reaction Co(acac)3* → Co(CH3C(O)CHC(CH2)O)(acac)2* + H* on Si-terminated CoSi2(111) precovered with 4.0 I per nm², 1.49 nm² cell, acac: acetylacetonate; r2SCAN+rVV10//rev-vdW-DF2 (remark: the same calculation in rev-vdW-DF2 missed its lab check on clean surfaces' barriers; it binds differently on the clean surface); TS energy shift, covered minus clean surface, gas-referenced 0.89 eV
acetylacetone (enol) adsorbed on bare tetragonal W2N(001), of the β-Mo2N type, coverage 0.68 per nm², intact; vdW-DF2 (remark: the surface is metastable, as it has a lower form); shortest bond from adsorbate O to surface W 2.09 Å
orthorhombic HfSi2 (Cmcm), freestanding (010) thin film (t = 3.89 nm), 26-atomic-layer slab, both surfaces Si-terminated, unrelaxed spacing of 2.10 Å to the subsurface Hf layer, T = 300 K, transport along [001]; PBEsol + non-self-consistent spin-orbit coupling on rescaled r2SCAN geometries (remark: not checked against measurements); G_ball/W 19.2 G₀/nm; Sharvin conductance per unit cross section G_Sh/A 0.385 ×10¹⁵ S/m²; conductance per unit cross section relative to bulk in the ballistic limit 0.926; conductivity normalised by its bulk value at the same constant τ 0.830
vacancy-mediated diffusion of substitutional Ru paired with a vacancy on the Al sublattice along the Σ3 (111)[1-10] symmetric tilt boundary of CsCl-type RhAl; DFT-PBEsol (remark: not checked against measurements; the defect's lowest form includes an antisite, and might come apart; not relaxed in its magnetic state); defect segregation energy, E_seg, from the RhAl bulk to the boundary (negative for attraction) -1.64 eV
amorphous In-Ga-Zn-O (In:Ga:Zn = 5:1:3), O atom (bonded to 3 In; 2.64 Å from the defect) at an O vacancy (charge +2; the missing O was bonded to 2 In and 2 Zn; nearest metals In at 2.1 Å, Zn at 2.4 Å, In at 2.5 Å, Zn at 2.7 Å and Zn at 2.9 Å); DFT (r2SCAN) (remark: not checked against measurements; a learned potential made the glass; includes a lasting rearrangement of the glass; without the cell's charged background, about 0.2 eV higher per unit of positive charge; with the core hole its sign may differ); O 1s binding energy shift without final-state effects, relative to the O average in the defect-free film -0.37 eV; initial-state oxygen 1s core-electron binding energy minus that of the same atom without the defect 0.21 eV
amorphous In-Ga-Zn oxide (In:Ga:Zn = 1:2:1), O atom (neighbours Ga at 1.81 Å (which has 4 O), Zn at 1.95 Å (4 O), In at 2.19 Å (6 O)), defect-free, quenched sample 7, 1 eV broadening, energy scale calibrated to ZnO's measured peak; r2SCAN with half a core hole (remark: such values missed their lab check; a learned potential made the glass); E_onset (O K-edge, σ = 0.25 Mb) 532.11 eV; absorption-weighted mean photon energy ⟨E⟩ at the O K edge from 528 to 548 eV 538.71 eV; location of the 1st of 2 maxima in the O K-edge absorption cross-section 537.6 eV; position of the 2nd of 2 oxygen K-edge absorption peaks 544.6 eV
Si0.75Ge0.25(001) channel strained to Si with HfO2/SiO2 as gate dielectric, Ge atom (bonded to 3 Si at 2.41 to 2.44 Å; 2.0 Å from the defect's centre; 7.5 Å into the Si0.75Ge0.25 from the Si0.75Ge0.25/SiO2 interface at the channel's lower face) at a Si vacancy (charge -2; 7.3 Å into the Si0.75Ge0.25 from the Si0.75Ge0.25/SiO2 interface at the channel's upper face) in a stack; hybrid DFT (HSE06) (remark: one small model of the interface; the alloy is an ordered stand-in; an unsure alignment); IAO partial charge on Ge in the ground state -0.29 e
rhombohedral Bi3SbTe6 (R-3m), P interstitial (P_i), ordered phase of the alloy; DD-RSH-CAM (remark: a lower state may be missing; spin-orbit coupling matters here, and is left out; a charge may not be stable; this method missed its lab check); transition level (3+/1−) above E_v 0.26 eV; transition level (3+/1−) below E_c 0.30 eV
Si2N2O/Si(001) interface, Si atom (bonded to 3 O at 1.63 to 1.66 Å and 1 Si at 2.47 Å; 1.4 Å from the defect's centre; 1.3 Å into the amorphous Si2N2O from the interface) at an O vacancy (charge 0; 0.1 Å into the Si from the interface) in a stack; HSE06 ΔSCF (remark: atoms' shifts narrowly missed their lab check; one small model of the interface; the frozen core made Si's shifts 12% too large in test molecules; includes this model's interface dipole); Si 2p binding energy shift with respect to the average in the interior of defect-free silicon 2.95 eV
gas-phase ligand-exchange reaction AlHF2 + SiH4 → AlH2F + SiH3F; PW6B95-D3(BJ)//ωB97X-D3(BJ) (remark: not checked against measurements; the saddle lies below the separated products); activation enthalpy at 298 K relative to the separated reactants on the singlet surface 42.8 kJ/mol
amorphous In-Ga-Zn-O (In:Ga:Zn = 1:3:6), O atom (bonded to 1 Ga and 3 Zn; to 3 Zn without the defect; 2.62 Å from the defect) at interstitial H (charge -1; as a hydroxyl; nearest metals Zn at 2.5 Å, Ga at 2.5 Å, Zn at 2.5 Å, Ga at 2.7 Å and Zn at 3.0 Å); DFT (r2SCAN) (remark: not checked against measurements; a learned potential made the glass; metals trap two of the electrons, and in HSE06 such forms are almost never as stable as charge +1; includes a lasting rearrangement of the glass; without the cell's charged background, about 0.2 eV higher per unit of positive charge; with the core hole its sign may differ); O 1s binding energy shift without final-state effects, relative to the O average in the defect-free film -0.22 eV; initial-state oxygen 1s core-electron binding energy minus that of the same atom without the defect 0.43 eV
In:CdSe in the wurtzite (P6₃mc) structure at [In] = 4.9×10²⁰ cm⁻³, i.e. 2.78% of the Cd sites, ordered doping with neutral centers, lattice parameters constrained to undoped r2SCAN+rVV10 values, excluding spin-orbit coupling; LAK on r2SCAN geometries (remark: not checked against measurements); shift of the valence band maximum on doping, referenced to the host atomic cores -0.030 eV; valence-band-edge spectral weight after doping 97 %; In contribution to the valence band maximum 0.1 %; host-core-aligned shift of the conduction band minimum (CBM) with doping -0.095 eV; spectral weight retained by the conduction band edge 97 %; CBM weight on In 5.3 %